Computed values

[r²SCAN] Hf4SiC2 in Cmcm, isolated Sn solute atom: ΔH_sol(Sn) = -0.04 eV, Sn dissolution enthalpy under solute-saturated conditions = 0.76 eV, Sn solute misfit volume ΔV = 7.9 Å3
[GGA-PBEsol] W7Mo intermetallic in Im-3m, isolated Sn solute atom: ΔH_sol(Sn) = 1.40 eV, Sn dissolution enthalpy under solute-saturated conditions = 1.45 eV, Sn solute misfit volume ΔV = 3.6 Å3